Computed values

La₂InO₂ in I4/mmm, -0.8% isotropic strain within the (001) plane by HSE -> calculated band gap E_g 0.00 eV
XeC2O4F2 in C2/m by HSE06+D3(BJ) -> calculated band gap E_g 5.53 eV
CrVO4-type PVO₄, ↑↑↓↓ by PBEsol+U -> calculated band gap E_g 1.79 eV
Cs₂CoSeSF in Cm, uniaxially strained by +2% along [112̄0] by GGA-PBEsol -> calculated band gap E_g 0.72 eV
Cs2AgBr7 in I4/mmm, on the lattice of Rb2AgBr7 by MS1 -> calculated band gap E_g 1.03 eV
In₄AlP₄Sb in Imm2 by WC -> calculated band gap E_g 0.27 eV
Y₅O₇ in C2/m, uniaxially strained by +4.5% along [010] by r²SCAN -> calculated band gap E_g 0.00 eV
ZrMnZn₃Hg in R3m by AM05 -> calculated band gap E_g 0.00 eV